{"formula": "rhombohedral KErO2", "sg": "R-3m", "case": "+0.8% uniaxial deformation along [0001]", "xc": "r2SCAN", "net moment [μB/atom]": 0.75}
{"formula": "GaIn4AsSb4", "sg": "R3m", "case": "+1.5% uniaxial strain along [0001]", "xc": "r2SCAN", "volume [Å³/atom]": 33.0}
{"formula": "orthorhombic Hg3CdS4", "sg": "Amm2", "case": "fixed Hg3ZnS4 cell", "xc": "HSE06", "calculated band gap [eV]": 0.91}
{"formula": "cubic CmS2", "sg": "Fm-3m", "xc": "PBEsol", "net moment [μB/atom]": 2.00}
{"formula": "InGe", "sg": "F-43m", "xc": "vdW-DF2", "density of states within about 0.2 eV of the Fermi level [states/eV per atom]": 0.850, "mean Fermi velocity [10⁵ m/s]": 5.502, "shear modulus (Hill average) [GPa]": 1.78, "elastic constant C44 [GPa]": 3.95}
{"formula": "AlB2-type TiB2", "sg": "P6/mmm", "case": "+3.6% uniaxial strain along [11-20]", "xc": "HSE06", "density of states within about 0.2 eV of the Fermi level [states/eV per atom]": 0.096, "energy relative to the unstrained cell [meV/atom]": 22.00, "uniaxial stress, positive in tension [GPa]": 22.76}
{"formula": "tetragonal Li2MgGeTe4", "sg": "I-4", "xc": "PET-OMat-S (machine-learned potential)", "elastic constant C44 [GPa]": 15.68, "Poisson's ratio (Hill average)": 0.305, "longitudinal speed of sound in a polycrystal [km/s]": 3.113, "transverse speed of sound in a polycrystal [km/s]": 1.649, "elastic Debye temperature [K]": 172.6}
{"formula": "NaBiTi2O6", "sg": "C2/m", "xc": "HISS", "volume [Å³/atom]": 15.2}